DFT results

compound	space group	case	functional	E_f [eV]
intermetallic SrAuBi	#194	neutral strontium vacancy (VSr), 24-atom cell, from the pure elements	MACE-MPA-0 (machine-learned potential)	2.85
intermetallic Au₄CuInSn₆	#1	neutral tin vacancy (VSn) (next to 4 Au and 2 Cu), 24-atom cell, from the pure elements	r2SCAN	1.22
Ni3AgCu4	Pmm2	neutral Ni-on-Ag antisite, 32-atom cell, from the pure elements	PET-OMat-S (machine-learned potential)	-0.30
barium selenide (Ba₂Se₃)	#36	neutral selenium vacancy (VSe) (site 3 of 3), 30-atom cell, Se-rich	r2SCAN	0.48